- bare MgO(100), surface Mg atom (bonded to 5 O, and to N of the adsorbate; 0.1 Å above the adsorbate-free surface's top heavy atom; one of 2 alike) beside intact adsorbed SiH2(NHtBu)2, coverage 0.71 per nm²: r²SCAN+rVV10 shortest bond length Mg-O 2.02 Å, longest bond length Mg-O 2.23 Å, bond length Mg-N (to the adsorbate) 2.39 Å